With r²SCAN with spin–orbit coupling, we obtain for Zr2CoZn3 (space group R-3m) a μ_orb of Zr (spins ∥ c) of -0.024 Bohr magnetons and a Zr orbital moment for magnetization along the a axis of -0.022 Bohr magnetons.

Calculations on TiCoRhGa (space group F-43m) with r²SCAN with spin–orbit coupling yield a μ_orb of Rh (spins ∥ c) of 0.012 Bohr magnetons.

Calculations on ScMnCu4Zn2 (space group P4/mmm) with r²SCAN with spin–orbit coupling yield a μ_orb of Mn (spins ∥ c) of 0.008 Bohr magnetons and a Mn orbital moment for magnetization along the a axis of 0.009 Bohr magnetons.

Calculations on Mn2AsTe2 (space group R-3m) with r²SCAN with spin–orbit coupling yield a μ_orb of Mn (spins ∥ c) of 0.038 Bohr magnetons, a μ_orb of Te (spins ∥ c) of 0.044 Bohr magnetons, a Mn orbital moment for magnetization along the a axis of 0.039 Bohr magnetons and a Te orbital moment for magnetization along the a axis of 0.041 Bohr magnetons.

Calculations on LiTlMnCl6 (space group P312) with r²SCAN with spin–orbit coupling yield a μ_orb of Mn (spins ∥ c) of 0.004 Bohr magnetons and a Mn orbital moment for magnetization along [1 −1 0] of 0.004 Bohr magnetons.

Calculations on V12MnGe3 (space group Pmmm) with r²SCAN with spin–orbit coupling yield a Mn orbital moment for magnetization along the a axis of 0.004 Bohr magnetons and an orbital magnetic moment of manganese with spins along the b axis of 0.005 Bohr magnetons.

Calculations on Y2CoRhZn (space group Imm2) with r²SCAN with spin–orbit coupling yield an orbital contribution to the Y magnetic moment with spins oriented along [0.06 0 1] of -0.002 Bohr magnetons, an orbital contribution to the Co magnetic moment with spins oriented along [0.06 0 1] of 0.073 Bohr magnetons, an orbital contribution to the Rh magnetic moment with spins oriented along [0.06 0 1] of 0.012 Bohr magnetons, an orbital contribution to the Y magnetic moment with spins oriented along [1 0 −0.03] of -0.004 Bohr magnetons, an orbital contribution to the Co magnetic moment with spins oriented along [1 0 −0.03] of 0.061 Bohr magnetons and an orbital contribution to the Rh magnetic moment with spins oriented along [1 0 −0.03] of 0.007 Bohr magnetons.

With r²SCAN with spin–orbit coupling, we obtain for Fe2Co5Ir (space group I4/mmm) a μ_orb of Fe (spins ∥ c) of 0.046 Bohr magnetons, a μ_orb of Ir (spins ∥ c) of 0.172 Bohr magnetons, a Fe orbital moment for magnetization along the a axis of 0.052 Bohr magnetons and an Ir orbital moment for magnetization along the a axis of 0.164 Bohr magnetons.